Simulation summary

With rev-vdW-DF2//r²SCAN+rVV10, we obtain for the reaction Hf(NMe2)4 → Hf(NMe2)3* + NMe2* (Hf(NMe2)4 = tetrakis(dimethylamido)hafnium) at a full inhibitor layer of aniline (bound by aniline → C6H6N* + ½ H2; 3.5 per nm²) on W(110) with a (2×1) overlayer of 0.5 ML O in threefold hollow sites (in-plane cell area 1.70 nm²) (remark: not checked against measurements; from a constrained structure, not a true saddle; the inhibitors move aside, over an unknown barrier) a ΔE_TS (vs. separated reactants) of 1.97 eV and an activation energy from the adsorbed state of 2.50 eV.

With optB88-vdW//r²SCAN+rVV10, we obtain for the reaction [C4H9S]* + ZnEt2 → Et* + [C4H9S]ZnEt (ZnEt2 = diethylzinc) at a full inhibitor layer of butanethiol (bound by BuSH + OH* → C4H9S* + H2O; 3.3 per nm²), less one molecule per cell, on OH-terminated amorphous HfO2 (6.7 OH nm⁻²) (in-plane cell area 1.19 nm²) (remark: not checked against measurements; one patch of a glass that a learned potential made) a ΔE_TS (vs. separated reactants) of 0.24 eV, an activation energy from the adsorbed state of 1.03 eV, a final-state energy with products adsorbed, relative to reactants at infinite separation of 0.16 eV and a ΔE, separated reactants → separated products of 1.93 eV.